Calculated properties

PbZr$_{2}$O$_{2}$ [I4/mmm, no. 139], neutral zirconium antisite on the lead site, 25-atom supercell, elemental reference states
functional: r2SCAN meta-GGA
energy of formation: 1.54 eV

M-YTaO4 [C2/c], Ba substituting for Y, 1 in 4
functional: AM05
total spin magnetic moment of the cell: 0.999 Bohr magnetons
largest single-site spin moment (m$_{max}$): 0.342 Bohr magnetons

SnIn$_{3}$Cu$_{8}$ [Cm, no. 8], neutral nitrogen interstitial, 36-atom host supercell
functional: PBEsol+D3(BJ)
D(E) averaged from about 0.4 eV below to about 0.4 eV above E$_{F}$: 0.264 states/eV per atom

Co$_{5}$Fe$_{4}$ [I4/mmm, no. 139], substitutional aluminum on the iron site, 1 of 12 replaced
functional: PBEsol+DMFT
maximum dynamically screened moment of a d shell in the paramagnetic state: 2.310 Bohr magnetons
max. d-shell μ$_{inst}$: 2.621 Bohr magnetons